DFT results

orthorhombic Ca2MgCu3Sn4 (space group C222), point defect Ni_Cu (8-fold site), 1 out of 9 / HISS / electronic DOS in a window of about ±0.4 eV centered on the Fermi energy: 0.312 states/eV per atom
trigonal KSr2Nb3O9 (space group P-3m1), point defect Ca_Sr, 1 out of 4 / BEEF-vdW / electronic DOS in a window of about ±0.4 eV centered on the Fermi energy: 0.224 states/eV per atom
orthorhombic GeS (space group Cmcm) / DFT (LDA) / electronic DOS in a window of about ±0.4 eV centered on the Fermi energy: 0.082 states/eV per atom
YHfGe (space group P4/nmm), Zr substituting for Hf, 1 in 8 / r2SCAN+SOC / electronic DOS in a window of about ±0.4 eV centered on the Fermi energy: 0.691 states/eV per atom
In2AlN2P (space group C2) / mBEEF / electronic DOS in a window of about ±0.4 eV centered on the Fermi energy: 0.074 states/eV per atom
CaMg5La2 (space group C2/m), neutral La-on-Ca antisite, 32-atom cell / DFT (PBEsol) / electronic DOS in a window of about ±0.4 eV centered on the Fermi energy: 0.868 states/eV per atom
B20 PdAl, point defect W_Pd, 1 out of 16 / OFR2 / electronic DOS in a window of about ±0.4 eV centered on the Fermi energy: 0.341 states/eV per atom
monoclinic Co3PtCu8Al2 (space group Pm) / DFT (PBEsol) / electronic DOS in a window of about ±0.4 eV centered on the Fermi energy: 0.602 states/eV per atom / near-EF spin polarization: -40.02 % / max. atomic spin moment ms: 1.668 Bohr magnetons / mixing energy relative to Pt2Cu4Al and Co2Cu4Al in the R3m structure: 7.331 meV/atom